DFT results

DFT-HSE06 predicts that nickel at the magnesium position (Ni_Mg) in orthorhombic MgZnO2 (Pmc21) (alloy with an ordered atomic arrangement) (remark: this method missed its lab check on levels) has a PL band width W(300 K) for electron capture by the +1 state of 0.71 eV.